Computed values

According to MACE-MPA-0 (machine-learned potential), TiMo₂Ga₂ in P4/mbm has an average volume per atom of 15.4 Å3/atom.
At the r²SCAN level, a neutral Pt interstitial (Ptᵢ) in Ca₃Pt₂Ge₃ in P2₁/m (32-atom supercell, elemental reference states) shows an E_form of 0.46 eV.
According to TM, a sheet of Ni5SnSe2 in I4/mmm (1 layer) has a work function Φ of 4.74 eV.
According to HISS+SOC, the (001) face of MgGaAs in C2 (slab thickness = 22.5 Å) (remark: doubtful: the cells may differ in a second way, such as a distortion that only some of them made, so their differences needn't come from the stated change) has a calculated direct band gap of 1.028 eV.
According to PBEsol, a Co-for-Pt substitution (Co_Pt) (10-fold site) in MoPt₂Si₃ in Pmc2₁ (1/8 substitution) has a substitution energy E_sub of 0.48 eV.
At the MACE-MPA-0 (machine-learned potential) level, Sc₅ZrIn₄ in P4/mmm (remark: doubtful: it relaxed to a cell whose proportions differ from the given one's by over 8%) shows a formation energy of -0.36 eV per atom.
According to v2-sregTM, NbW₃Se₅Te₃ in P3m1 has a density of states within about 0.4 eV of the Fermi energy of 0.260 states/eV per atom.
According to PBEsol, a (110) film of Nb₃Au₂ (ca. 10 Å thick, outermost niobium exchanged for titanium) has an average nearest-neighbor distance ⟨d_NN⟩ of 2.695 Å, a thickness t measured between outermost atomic centres of 7.146 Å and a distance from a substituted site to the nearest host atom in the film of 2.673 Å.
According to r²SCAN, an As-for-Si substitution (As_Si) (site 3 of 3) in La₂MnIr₃Si₄ in C222 (1/12 substitution) has a density of states within about 0.4 eV of the Fermi energy of 0.576 states/eV per atom, a spin polarization P close to the Fermi level of -0.75 %, a total spin moment m_s of the cell of 9.352 μ_B and a maximum atom-resolved spin moment of 3.347 μ_B.
At the r²SCAN level, BaMg₅Au₂ in Immm shows a density of states within about 0.4 eV of the Fermi energy of 0.531 states/eV per atom.
According to rev-vdW-DF2, the (010) face of Rb₂ZrCl₄Br₂ in C2/m (slab thickness = 3.6 Å) (remark: doubtful: it includes the strain energy of another functional's geometry) has a specific surface energy of 0.16 J/m2.
According to PBEsol, WFeIr₂ in P4/mmm has a cell parameter a of 3.771 Å and a c-axis lattice parameter of 3.776 Å.